First-principles data

[r2SCAN+rVV10] EtOH adsorbed on hydroxylated monoclinic HfO2(-111), with 2.3 terminal OH, 2.3 bridging OH and 2.3 H2O per nm², undissociated, 0.76 molecules/nm²: min. d(O–Hf), adsorbate O to surface Hf = 2.30 angstrom, largest O-H bond length change upon adsorption = 0.019 angstrom, largest C-O bond length change upon adsorption = 0.016 angstrom